AcPtSb (P2$_{1}$3) / r2SCAN+rVV10 / ΔH$_{f}$ -1.18 eV atom⁻¹
CuHgTeI (Pmma) / r2SCAN+rVV10 / ΔH$_{f}$ -0.18 eV atom⁻¹
Li$_{3}$SrMnN$_{3}$ (R$\bar{3}$) / DFT-r2SCAN / ΔH$_{f}$ -0.76 eV atom⁻¹
LiCo$_{2}$FeS$_{4}$ (C2) / DFT-r2SCAN / ΔH$_{f}$ -0.71 eV atom⁻¹
InSnTe (R$\bar{3}$m) / r2SCAN+rVV10 / ΔH$_{f}$ -0.28 eV atom⁻¹
RhPt$_{2}$ (Pnma) / DFT-r2SCAN / ΔH$_{f}$ -0.01 eV atom⁻¹
FeAlIrO$_{6}$ (P312) / r2SCAN+U / ΔH$_{f}$ -1.71 eV atom⁻¹
RbCu$_{2}$As$_{4}$ (I4/mmm) / r2SCAN+rVV10 / ΔH$_{f}$ -0.19 eV atom⁻¹
InPS4 (I-4) / r2SCAN0 / ΔH$_{f}$ -0.54 eV atom⁻¹
LiCu$_{3}$HfS$_{4}$ (P$\bar{4}$3m) / DFT-r2SCAN / ΔH$_{f}$ -0.94 eV atom⁻¹
TlCdSbTe$_{3}$ (Cc) / r2SCAN+rVV10 / ΔH$_{f}$ -0.30 eV atom⁻¹
PbMnO(BO3) (Pnma) / r2SCAN+U / ΔH$_{f}$ -2.12 eV atom⁻¹